Simulation summary

Compound; Space group; System; Functional; Remark; Result
ordered Si₀.₁₂₅Ge₀.₈₇₅; No. 25; under biaxial strain of +1% in the (001) plane, other dimensions fixed; DFT-LDA; -; "strain-induced change in total energy 2.596 meV/atom; average in-plane normal stress (+ tensile, − compressive) 1.881 GPa"
SnSi3; P3m1; +1.6% biaxial strain in the (0001) plane; PW91; -; "strain-induced change in total energy 6.021 meV/atom; average in-plane normal stress (+ tensile, − compressive) 2.371 GPa"
Cd₂PI; No. 156; +3% axial strain along [11-20] at fixed cross-section; DFT (PBEsol); -; "strain-induced change in total energy 5.021 meV/atom; axial stress under uniaxial loading (tensile positive) 1.889 GPa"
CoMnPr; No. 46; (001) biaxial strain, ε = +2.4%; MACE-MPA-0 (machine-learned potential); doubtful: it relaxed to a cell whose proportions differ from the given one's by over 8%; "strain-induced change in total energy 5.243 meV/atom; average in-plane normal stress (+ tensile, − compressive) 1.935 GPa"
ZnCdSeTe; No. 156; under biaxial strain of +2.25% in the (11-20) plane, other dimensions fixed; Stillinger-Weber (force field); -; "strain-induced change in total energy 11.01 meV/atom; average in-plane normal stress (+ tensile, − compressive) 2.707 GPa"
ordered Si₁.₅Ge₁.₅N₄; No. 9; +1.8% [001]/[010] shear strain; SevenNet-l3i5 (machine-learned potential); -; "strain-induced change in total energy 1.171 meV/atom; shearing stress 1.782 GPa"
CuPt-ordered InGaP2; R3m; +1.5% biaxial strain in the (0001) plane; GFN1-xTB (tight binding); -; "strain-induced change in total energy 4.532 meV/atom; average in-plane normal stress (+ tensile, − compressive) 1.950 GPa"
cesium lithium chromate (CsLiCrO₄); No. 216; (111) biaxial strain, ε = +1.5%; DFT (PBE); -; "strain-induced change in total energy 1.789 meV/atom; average in-plane normal stress (+ tensile, − compressive) 0.928 GPa"
BiInAu₄; No. 146; uniaxially strained by -3% along [0001]; DFT-LDA; doubtful; strain-induced change in total energy 4.894 meV/atom
SnHfO₄; No. 65; (001) biaxial strain, ε = -0.5%; PET-OMat-S (machine-learned potential); -; "strain-induced change in total energy 0.652 meV/atom; average in-plane normal stress (+ tensile, − compressive) -1.636 GPa"
Cd₄S₂SeTe; No. 160; (0001) biaxial strain, ε = +1%; PET-OMat-S (machine-learned potential); -; "strain-induced change in total energy 1.374 meV/atom; average in-plane normal stress (+ tensile, − compressive) 0.752 GPa"
Ti₂CaBaO₆; No. 225; under biaxial strain of +3% in the (110) plane, other dimensions fixed; DFT (PBEsol); -; "strain-induced change in total energy 27.55 meV/atom; average in-plane normal stress (+ tensile, − compressive) 11.47 GPa"
pyrochlore Mn₂Y₂O₇; -; (110) biaxial strain, ε = +1%; SevenNet-0 (machine-learned potential); -; "strain-induced change in total energy 2.326 meV/atom; average in-plane normal stress (+ tensile, − compressive) 3.184 GPa"
TlGaSeTe; Fmmm; +1.6% uniaxial strain along [100]; PET-OMAD-S (machine-learned potential); -; "strain-induced change in total energy 1.391 meV/atom; axial stress under uniaxial loading (tensile positive) 1.021 GPa"
MgZnO2; R-3m; +1.5% biaxial strain in the (0001) plane; rigid-ion Morse (force field); -; "strain-induced change in total energy 4.631 meV/atom; average in-plane normal stress (+ tensile, − compressive) 5.195 GPa"
RbLaS2; R-3m; +2% biaxial strain in the (0001) plane, other dimensions held; PET-OMat-S (machine-learned potential); -; "strain-induced change in total energy 7.209 meV/atom; average in-plane normal stress (+ tensile, − compressive) 1.786 GPa"
Na3As-type sodium antimonide; -; +3% axial strain along [1-100] at fixed cross-section; PET-OMat-S (machine-learned potential); -; "strain-induced change in total energy 2.864 meV/atom; axial stress under uniaxial loading (tensile positive) 0.960 GPa"
Ti₂LaKO₆; No. 38; (001) biaxial strain, ε = -1%; PET-MAD-S 1.6 (machine-learned potential); -; "strain-induced change in total energy 2.718 meV/atom; average in-plane normal stress (+ tensile, − compressive) -3.725 GPa"
ordered TlCl₀.₅I₀.₅; -; atomically thin sheet, ε_biax = +6% in plane; PET-OMAD-S (machine-learned potential); -; "strain-induced change in total energy 31.75 meV/atom; mean normal membrane stress (tension positive) 1.279 N/m"
PbZrO3; P4mm; -2% biaxial strain in the (001) plane; DFT (PBEsol); doubtful; strain-induced change in total energy 7.543 meV/atom
SOD-magnesia; -; (001) biaxial strain, ε = -1%; DFT (PBE); -; "strain-induced change in total energy 2.123 meV/atom; average in-plane normal stress (+ tensile, − compressive) -2.132 GPa"
NiCoSi₂; No. 26; under biaxial strain of +3% in the (010) plane, other dimensions fixed; GFN1-xTB (tight binding); -; "strain-induced change in total energy 21.82 meV/atom; average in-plane normal stress (+ tensile, − compressive) 7.973 GPa"
ordered W₀.₇₅Mo₀.₂₅O₃; No. 8; uniaxially strained by -2.4% along [100]; DFT (PBEsol); -; "strain-induced change in total energy 4.614 meV/atom; axial stress under uniaxial loading (tensile positive) -4.323 GPa"
Ruddlesden–Popper Co₂Sr₃O₅Cl₂; -; (001) biaxial strain, ε = +1%; MACE-MPA-0 (machine-learned potential); -; "strain-induced change in total energy 1.252 meV/atom; average in-plane normal stress (+ tensile, − compressive) 1.254 GPa"
Ga₃InSeS₃; No. 156; (0001) biaxial strain, ε = -0.8%; optB88-vdW; -; "strain-induced change in total energy 0.968 meV/atom; average in-plane normal stress (+ tensile, − compressive) -0.833 GPa"
V₃C₂F; No. 115; (001) biaxial strain, ε = +2.4%; PET-OMat-S (machine-learned potential); -; "strain-induced change in total energy 537.1 meV/atom; average in-plane normal stress (+ tensile, − compressive) 6.887 GPa"
Mn₂CaAs₂; No. 164; (0001) biaxial strain, ε = -2%; SevenNet-0 (machine-learned potential); -; "strain-induced change in total energy 3.711 meV/atom; average in-plane normal stress (+ tensile, − compressive) -1.600 GPa"
Ni₈CoFe₃; No. 47; under biaxial strain of -3.6% in the (001) plane, other dimensions fixed; MEAM (force field); -; "strain-induced change in total energy 43.04 meV/atom; average in-plane normal stress (+ tensile, − compressive) -18.66 GPa"
Pb₇GeO₈; No. 8; (001) biaxial strain, ε = -2%; rev-vdW-DF2; -; "strain-induced change in total energy 4.999 meV/atom; average in-plane normal stress (+ tensile, − compressive) -2.059 GPa"
Cd3Zn2S3Se2; R3m; -4.5% uniaxial strain along [1-100]; Stillinger-Weber (force field); -; "strain-induced change in total energy 15.42 meV/atom; axial stress under uniaxial loading (tensile positive) -4.403 GPa"
Ga₃In₃As₅Sb; No. 6; +2.25% [001]/[010] shear strain; DFT (PBE); -; "strain-induced change in total energy 1.044 meV/atom; shearing stress 0.552 GPa"
cubic potassium niobium oxide; -; uniaxially strained by -1.6% along [111]; rev-vdW-DF2; -; "strain-induced change in total energy 2.529 meV/atom; axial stress under uniaxial loading (tensile positive) -3.886 GPa"